Computed values

1. an extra Zn atom in organosilicate glass (SiCOH) with one methyl group to three Si, charge +2, mean over cells' lowest sites: r²SCAN (remark: the glass is a bond-switching model) Bader charge of Zn 1.41 e, total magnetic moment 0 μB
2. Zn adatom on free-standing 1L 1H-MoSe<sub>2</sub> with a V_Mo + 3V_Se defect complex of adjacent sites, cut from the upper face, adsorbed from below: r2SCAN+rVV10 Bader charge of Zn 0.44 e, local magnetic moment on the Zn atom from Hirshfeld partitioning 0.00 μB, total magnetic moment 0 μB, shortest Zn–Se interatomic distance 2.45 Å, shortest Zn–Mo interatomic distance 2.73 Å
3. one Zn atom on free-standing pristine monolayer 1H-WS2, where it lands: r2SCAN+rVV10 Bader charge of Zn 0.06 e, local magnetic moment on the Zn atom from Hirshfeld partitioning 0.00 μB, total magnetic moment 0 μB, shortest Zn–S interatomic distance 3.40 Å
4. zinc oxide (ZnO), point defect Sc<sub>Zn</sub>, charge +1, atom: Zn with 4 O at 1.95 to 2.02 Å, 3.2 Å from the defect: r²SCAN ground-state q<sub>Bader</sub>(Zn) 1.27 e, change in Zn Bader charge relative to the perfect crystal 0.00 e
5. IGZO (InGaZnO<sub>4</sub>) (No. 10), point defect Vac<sub>Zn</sub>, Ga and Zn ordered in rows, charge -2, atom: Zn with 5 O at 1.96 to 2.12 Å, 3.1 Å from the defect: r²SCAN ground-state q<sub>Bader</sub>(Zn) 1.35 e, change in Zn Bader charge relative to the perfect crystal 0.02 e
6. Zn atom inserted into amorphous TiO<sub>2</sub>, total cell charge +2, mean over cells of the lowest-energy site: r²SCAN (remark: a learned potential made the glass) Bader charge of Zn 1.40 e, total magnetic moment 0 μB
7. one zinc atom on free-standing monolayer 1H-WSe<sub>2</sub> with one tungsten vacancy, adsorbed from below: r2SCAN+rVV10 Bader charge of Zn 0.86 e, local magnetic moment on the Zn atom from Hirshfeld partitioning 0.05 μB, total magnetic moment 2 μB, shortest Zn–Se interatomic distance 2.59 Å
8. sp²-bonded a-BN with one extra Zn atom, total cell charge +2, mean over cells of the lowest-energy site: r²SCAN (remark: the glass is a bond-switching model) Bader charge of Zn 1.16 e, total magnetic moment 0 μB
9. one Zn atom on free-standing monolayer h-BN with a 21.8° tilt boundary of pentagons and heptagons, with B-B bonds, where it lands from below: r2SCAN+rVV10 Bader charge of Zn 0.03 e, local magnetic moment on the Zn atom from Hirshfeld partitioning 0.00 μB, total magnetic moment 0 μB, shortest Zn–B interatomic distance 3.38 Å
10. Zn atom inserted into amorphous Ta<sub>2</sub>O<sub>5</sub>, total cell charge +2, mean over cells of the lowest-energy site: r²SCAN (remark: a learned potential made the glass) Bader charge of Zn 1.41 e, total magnetic moment 0 μB
11. tantalum disilicide (TaSi<sub>2</sub>) (No. 180), point defect Zn<sub>Si</sub>: r²SCAN Bader charge on Zn -0.10 e, μ(Zn) 0.0 μB, Ω<sub>rel</sub> 2.5 Å³, d<sub>min</sub>(Zn-Si) 2.54 Å, d<sub>min</sub>(Zn-Ta) 2.66 Å
12. H-terminated Si<sub>0.5</sub>Ge<sub>0.5</sub>(100)-(2×1) (one H per dimer atom), Zn atom (in C2H5Zn; bonded to C, and to Ge of the surface) of reacted ZnEt2 (split into C2H5Zn (on Ge) and C2H5 (on Si)), coverage 0.82 × 10¹⁴ cm⁻²: r2SCAN on r2SCAN+rVV10 geometries (remark: one random arrangement of the alloy; other products may be lower) ground-state partial charge on Zn from Bader analysis 0.58 e, Q<sub>Bader</sub> of Zn (final state, incl. core-hole charge) 0.94 e, Bader electrons gained by the adsorbate upon core-hole creation (overestimates the charge transfer) 0.48